Q: What does DFT-r2SCAN give for NiRuZnGa (space group Pmmm)?
A: The modulus of rigidity (G) is 93.2 GPa, the E-modulus is 241 GPa, the transverse contraction ratio is 0.30, the density ρ is 9.68 g/cm^3, the bulk modulus −V(∂P/∂V) is 196 GPa and the A^U is 0.72.

Q: What does r2SCAN+rVV10 shifted to the HSE06 gap give for NiGeS3 (space group No. 12)?
A: The computed absorption onset energy minus bandgap is 0.31 eV, the E_onset (direct absorption, α = 10/μm) is 3.43 eV, the α at 589 nm (direct transitions only) is 0.00 per μm and the ideal solar cell efficiency for a 0.5 μm thick absorber with direct absorption only is 6.5 %.

Task: estimate the r2SCAN+rVV10 result for Bi3Sn2La (space group No. 26).
Answer: Sn–Bi nearest-neighbor distance 2.95 Å and La–Bi nearest-neighbor distance 3.35 Å

Q: What does DFT-r2SCAN give for ordered Sc3PTe0.5Se1.5 (space group No. 12)?
A: The modulus of rigidity (G) is 53.9 GPa, the E-modulus is 133 GPa, the transverse contraction ratio is 0.23, the density ρ is 4.64 g/cm^3, the bulk modulus −V(∂P/∂V) is 83.5 GPa and the A^U is 0.34.

Task: estimate the DFT-r2SCAN result for CrAs4 (space group No. 15).
Answer: largest local spin moment inside an integration sphere 2.58 μB

Task: estimate the DFT-r2SCAN result for Al4Ga3ZnLa2 (space group No. 115).
Answer: L* 81, a* 1, CIELAB yellow-blue coordinate b* 0.00 and chroma C* 1

Q: What does r2SCAN+rVV10 give for AcLi2KCl6 (space group No. 146)?
A: The computed minimum direct band gap is 5.47 eV and the computed fundamental gap including spin–orbit effects is 5.44 eV.

Task: estimate the r2SCAN+rVV10 result for AlLa3C3 (space group No. 51).
Answer: N(EF) 0.48 per eV per atom

Q: What does DFT-HSE06 give for ZnBaTeO5 (space group No. 15)?
A: The computed minimum direct band gap is 3.32 eV, the computed fundamental gap including spin–orbit effects is 3.32 eV and the computed Eg^dir (with SOC) is 3.32 eV.

Task: estimate the DFT-r2SCAN result for Co2Y2GeSiC (space group No. 8).
Answer: principal component of the electric field gradient at the carbon site -2.90 ×10²¹ V/m² and C quadrupolar asymmetry parameter ηQ 0.48

Q: What does r2SCAN+rVV10 give for boron monoselenide (space group No. 42)?
A: The pressure derivative of the band gap is -180 meV/GPa, the computed change in band gap per unit volumetric strain is 5.25 eV and the bulk modulus −V(∂P/∂V) is 29.3 GPa.

Task: estimate the r2SCAN+rVV10 result for Tl3PrY2Se6 (space group C2/m) (remark: 4f levels left out).
Answer: energy above the convex hull 4 meV atom⁻¹, density ρ 6.63 g/cm^3 and heat of formation with spin-orbit effects included -1.562 eV per atom

Task: estimate the DFT-r2SCAN result for Ru2MgLa6 (space group No. 12).
Answer: La 5d electron count per atom (filled states) 2.4, occupied La 5d band centre relative to EF -1.48 eV, La 4f electron count per atom (filled states) 0.2, occupied La 4f band centre relative to EF -1.46 eV, Ru 4d electron count per atom (filled states) 7.2 and occupied Ru 4d band centre relative to EF -2.14 eV

Task: estimate the r2SCAN+rVV10 result for Se2O2F2 (space group No. 5).
Answer: computed minimum direct band gap 1.65 eV

Q: What does r2SCAN+rVV10 shifted to the HSE06 gap give for IrMnO6 (space group No. 5)?
A: The long-wavelength limit of the optical refractive index n∞ is 3.23, the high-frequency relative permittivity is 10.5, the refractive index at a wavelength of 589 nm is 3.98, the long-wavelength birefringence is 0.765, the optical birefringence at 589 nm is 0.903 and the E_onset (direct absorption, α = 1/μm) is 1.61 eV.

Q: What does DFT-r2SCAN give for Ta2Sc4C3S3 (space group No. 15)?
A: The Sc 3d electron count per atom (filled states) is 1.8, the occupied Sc 3d band centre relative to EF is -3.33 eV, the Ta 5d electron count per atom (filled states) is 3.8, the occupied Ta 5d band centre relative to EF is -3.77 eV, the C 2p electron count per atom (filled states) is 3.4 and the occupied C 2p band centre relative to EF is -3.26 eV.

Task: estimate the DFT-r2SCAN result for Pt7InSn2Bi2 (space group I4/mmm).
Answer: reflectivity for light of wavelength 450 nm 63 %, reflectivity for light of wavelength 550 nm 63 %, reflectivity for light of wavelength 633 nm 63 % and reflectivity for light of wavelength 650 nm 61 %

Q: What does DFT-HSE06 give for Tl3MoCl7 (space group Cm)?
A: The max. abs. magnetic moment per Mo atom (within atomic spheres) is 1.39 μB.

Task: estimate the r2SCAN+rVV10 shifted to the HSE06 gap result for Rb3Ge2Cl7 (space group I4/mmm).
Answer: computed absorption onset energy minus bandgap 0.00 eV, E_onset (direct absorption, α = 10/μm) 2.53 eV, α at 589 nm (direct transitions only) 6.8 per μm and ideal solar cell efficiency for a 0.5 μm thick absorber with direct absorption only 28.6 %

Task: estimate the DFT-r2SCAN result for RhCoY2B2N2 (space group No. 115).
Answer: 4d-projected local density of states at the Fermi level per eV per yttrium atom 0.17, 3d-projected local density of states at the Fermi level per eV per cobalt atom 0.71, 4d-projected local density of states at the Fermi level per eV per rhodium atom 0.28, 2p-projected local density of states at the Fermi level per eV per boron atom 0.069 and 2p-projected local density of states at the Fermi level per eV per nitrogen atom 0.033

Q: What does DFT-r2SCAN give for Nb5GaSb2 (space group I4/mcm)?
A: The V/N is 18 Å3/atom.

Q: What does DFT-r2SCAN give for Rh6VSb (space group No. 123)?
A: The bulk modulus B0 is 246 GPa.

Task: estimate the DFT-r2SCAN result for CoNa2Te2F (space group No. 164).
Answer: absorption cross section per particle volume (C_abs/V) for a small sphere immersed in water, 400 to 700 nm 18 μm²/μm³ and absorption cross section per particle volume (C_abs/V) for a small sphere immersed in water, 700 to 1350 nm 3.9 μm²/μm³

Q: What does r2SCAN+rVV10 give for TaHfSe4 (space group No. 12)?
A: The DOS at EF with SOC is 0.35 per eV per atom.